Calculated properties

- aniline adsorbed on amorphous InGaZnO4 with 6.9 OH per nm², coverage 0.86 per nm², intact: r2SCAN+rVV10 (remark: one small patch, and a learned potential made the glass; the surface is metastable, as it has a lower form) total Bader charge summed over the adsorbate atoms, net of nuclear charge 0.09 e, vacuum level shift ΔE_vac due to adsorption -0.54 eV
- Ru_4 cluster on α-cristobalite SiO2(101) with 4.9 single silanols per nm², lowest form found, unreacted with the surface: r2SCAN+rVV10 (remark: this method missed its lab check; may include a change of the surface itself; rests on an intact structure that is metastable against reacting with the surface) average adatom–adatom binding energy per atom of the cluster, isolated-adatom reference (positive = attractive) 2.32 eV, single-atom removal energy, referenced to an isolated adatom on the surface 3.38 eV
- CH2CHCHCH2 adsorbate on Mo(110): optB88-vdW//rev-vdW-DF2 (remark: the same calculation in rev-vdW-DF2 missed its lab check on binding energies) harmonic Gibbs free energy of adsorption at 10 Pa and 200 °C -1.38 eV, harmonic Gibbs free energy of adsorption at 10 Pa and 300 °C -1.09 eV, harmonic Gibbs free energy of adsorption at 10 Pa and 400 °C -0.80 eV
- NaTl-type LiZn [Fd-3m]: GGA-PBEsol (remark: not checked against measurements) spin-summed Fermi surface area 36.5 Å⁻², mean Fermi velocity v_F 10.8 ×10⁵ m/s, density of states at the Fermi level 0.305 states/(eV atom)
- HfO2/SiO2/Si0.75Ge0.25(001) (channel strained to Si), O atom (bonded to 2 Si at 1.64 Å with an angle of 164°; 2.4 Å into the amorphous SiO2 from the Si0.75Ge0.25/SiO2 interface at the channel's upper face) in a stack: PBEsol ΔSCF on HSE06 geometries (remark: atoms' shifts narrowly missed their lab check; one small model of the interface; the alloy is an ordered stand-in) O 1s core-level shift relative to the mean binding energy inside the amorphous SiO2 on the channel's top face 0.12 eV, initial-state contribution to the O 1s core-level shift relative to the mean line position inside the amorphous SiO2 on the upper face of the channel 0.21 eV, O 1s BE shift due to final-state effects, relative to the average line inside the amorphous SiO2 layer on the upper side of the channel -0.09 eV
- As-doped Si3Ge (P-4m2, 0.694% of Si sites substituted, 2.5×10²⁰ cm⁻³), ordered alloy, periodic array of neutral dopants, site beside 2 Si and 2 Ge, at the undoped r2SCAN lattice, site symmetry mm2, no spin-orbit coupling: TASK on r2SCAN geometries (remark: not checked against measurements) calculated bandgap of the undoped material 0.756 eV
- Al(CH2CHCH2)(C2H5)2 on the Al/Ni-terminated (110) surface of NiAl: r2SCAN+rVV10//rev-vdW-DF2 (remark: the same calculation in rev-vdW-DF2 missed its lab check on binding energies) harmonic Gibbs free energy of adsorption at 10 Pa and 200 °C -0.31 eV, harmonic Gibbs free energy of adsorption at 10 Pa and 300 °C -0.02 eV, harmonic Gibbs free energy of adsorption at 10 Pa and 400 °C 0.27 eV
- H/Si(110) surface, H-covered everywhere but the reaction site, reaction SiH3Cl(g) → SiH3* + Cl* (dissociative adsorption) at two bonded surface atoms (bare Si and bare Si), 1.25 nm² cell: transition-state theory on HSE06-D3(BJ)//r2SCAN+rVV10 (remark: r2SCAN+rVV10 missed its lab check on barriers) lg(k/s⁻¹), adsorbed state → TS, at 800 °C 11.3, lg(k/s⁻¹), adsorbed state → TS, at 1000 °C 11.3
- Ru(10-15): NHNH* → 2 NH*: harmonic transition-state theory on optB88-vdW//rev-vdW-DF2 (remark: the same calculation in rev-vdW-DF2 missed its lab check on barriers) log₁₀ of the forward rate constant k_f (s⁻¹) at 200 °C 7.6, log₁₀ of the forward rate constant k_f (s⁻¹) at 300 °C 8.6, log₁₀ of the forward rate constant k_f (s⁻¹) at 400 °C 9.4, log10 of the backward rate constant in site⁻¹ s⁻¹ at 300 °C and unit coverages -5.0, common logarithm of the reaction probability per molecule striking the surface from the gas at 300 °C 0.0
- short-circuited V/BaTiO3/V heterostructure (tetragonal P4mm film, all layers (001)-oriented), 17 cation planes thick, ending in TiO2, bcc V strained to fit the film, abrupt single-domain model: PBEsol with a finer k-mesh on r2SCAN+rVV10 geometries (remark: the same calculation in HSE06 missed its lab check; the electrode is strained by up to 5.9%; carriers spilled into the film in r2SCAN+rVV10, so barriers and fields reflect a pinned band edge, not the interface) electron SBH at the interface on the tail side of the polarization vector 0.04 eV, electron barrier Φ_e at the interface with positive bound polarization charge -0.15 eV, p-type SBH (polarization away from the interface) 1.77 eV, φ_Bp at the interface where P points from the film into the electrode 1.97 eV
- BHI + H⁻ channel of DEA to gaseous BH2I: B2GP-PLYP-D3(BJ)//ωB97X-D3(BJ) (remark: not checked against measurements) thermochemical threshold at 0 K 3.83 eV
- 5-atom W cluster on the Cu(100) surface, unreacted with the surface: r2SCAN+rVV10 (remark: this method missed its lab check; rests on an intact structure that is metastable against reacting with the surface) energy of the heaped or upright form less the flat-lying form -0.94 eV
- amorphous-phase In2O3, O atom (bonded to 4 In at 2.08 to 2.37 Å), defect-free, quenched sample 2: HSE06 on r2SCAN geometries (remark: such values missed their lab check; a learned potential made the glass) ¹⁷O NMR quadrupolar coupling parameter C_Q -2.93 MHz
- dissociation of adsorbed CH2CC into CHCC* and H* on Al-terminated θ-CuAl2(001): optB88-vdW//rev-vdW-DF2 (remark: the same calculation in rev-vdW-DF2 missed its lab check; the surface itself rearranges) forward barrier E_a,fwd, referenced to the adsorbed reactant 1.63 eV
- AlMe2Cl adsorbed on bare monoclinic HfO2(001), coverage 0.95 per nm², intact: ωB97M-V//r2SCAN+rVV10 (remark: not checked against measurements; the surface is metastable, as it has a lower form; a bond of the surface opens) adsorption energy referenced to ½ [Me2AlCl]2 -2.70 eV
- Ba3Cd2Sb4 [C2/m], r2SCAN structure, axes b < c < a: PBEsol + Boltzmann transport with a constant relaxation time (remark: the same calculation in r2SCAN missed its lab check on Hall coefficients for a constant mean free path; without dispersion, so weakly bound layers or chains may lie too far apart; so anisotropic that a polycrystal's value can lie far from the mean) ordinary Hall coefficient R_0 in the weak-field limit at 295 K, averaged over directions (negative for electron-like carriers) 38.4 ×10⁻¹⁰ m³/C
- free-standing (100) slab of antipolar orthorhombic (Pbca) ZrO2 with 7 cation layers, indexed on a 10.1 × 5.3 × 5.1 Å cell, bare: r2SCAN+rVV10 (remark: the same calculation in HSE06 missed its lab check; the k-mesh can miss a band edge) IE from the bulk valence band edge (higher-E_vac face) 7.80 eV, bulk-referenced ionization potential on the side with the lower vacuum level 7.70 eV
- sapphire (Al2O3), Fe substitutional on Al, net spin 5 μB at charge 0 and 4 μB at charge -1: HISS (remark: this method missed its lab check) transition level ε(0/−1) measured from the VBM 4.52 eV, transition level ε(0/−1) measured down from the CBM 4.92 eV
- neutral He atom interacting with a neutral Mn atom in vacuum, lowest electronic state found, relative to the separate atoms: scalar-relativistic r2SCAN (remark: not checked against measurements) interaction energy at a separation of 0.25 Å 749.9 eV, interaction energy at a separation of 0.3 Å 493.9 eV, interaction energy at a separation of 0.35 Å 335.6 eV, interaction energy at a separation of 0.4 Å 234.9 eV, interaction energy at a separation of 0.45 Å 169.3 eV, interaction energy at a separation of 0.5 Å 125.3 eV
- SiH2(NEt2)2 adsorbed on β-Si3N4(0001) with 6.0 NH2 and 6.0 NH per nm², coverage 0.67 per nm², intact: RPBE-D3//r2SCAN+rVV10 (remark: not checked against measurements) E_ads (negative for stable adsorption) -0.75 eV
- TiN(111) (B1, N-terminated)/Ir(111) (A1) heterojunction, listed from the bottom up, matched at 13:16 surface cells, strained by up to 0.4%, each crystal's close-packed rows turned from the last one's by 14°: GGA-PBEsol (remark: the same calculation in r2SCAN missed its lab check; an idealized interface) work of adhesion per unit area for iridium atop TiN 2.22 J m-2
- cubic diamond (C), interstitial N, in the lowest form on its migration path: r²SCAN (remark: this method missed its lab check) lowest principal value of the force dipole tensor at defect charge q = 0 (positive when it dilates the crystal) 11.6 eV, intermediate eigenvalue of the elastic dipole tensor in charge state 0 (positive for lattice expansion) 13.4 eV, elastic dipole tensor, max. principal value (q = 0, > 0 for expansion) 60.0 eV
- cyclo[CH(SiH)CHCHCHCH] adsorbed on Si-terminated TaSi2(10-12): r2SCAN+rVV10//rev-vdW-DF2 (remark: the same calculation in rev-vdW-DF2 missed its lab check) formation energy E_f with respect to gaseous SiH4, CH4 and H2 5.07 eV
- amorphous Ir80C20, melt-quenched: r2SCAN on PBEsol geometries (remark: some light atoms bonded to each other; not fully relaxed; a learned potential made the glass) density of states at the Fermi level 0.79 states/(eV atom)